Within r2SCAN+rVV10 on rescaled PBEsol geometries, cleavage fracture on a (110) plane decorated with Sn_Fe substitutional defects in Fe (Im-3m, cubic) (Γ_Sn = 4.55 nm⁻² (1 per 4 primitive 2D cells), cell charge q = 0, cleaved between atomic planes spaced by 1.97 Å) (remark: not checked against measurements) is found to have a change in rigid work of separation per Sn atom relative to the pure crystal of -1.26 eV, an ideal cleavage strength (rigid separation, estimated at the opening where the PBEsol stress peaks) of 31.6 GPa and a relative change in maximum cleavage stress compared with the pristine crystal, estimated at the PBEsol peak-stress separation of -9.7 %.

Within PBEsol on rescaled r2SCAN geometries, cleavage fracture on a (111) plane decorated with Sn_Au substitutional defects in Au (Fm-3m, cubic) (Γ_Sn = 3.39 nm⁻² (1 per 4 primitive 2D cells), cell charge q = 0, cleaved between atomic planes spaced by 2.38 Å) (remark: not checked against measurements) is found to have a change in rigid work of separation per Sn atom relative to the pure crystal of -0.73 eV, a σ_max of the rigid traction–separation curve (estimated at the r²SCAN peak position) of 12.1 GPa and a relative shift of the maximum traction from the pure-crystal value, estimated at the opening of maximum traction in r2SCAN of -21.7 %.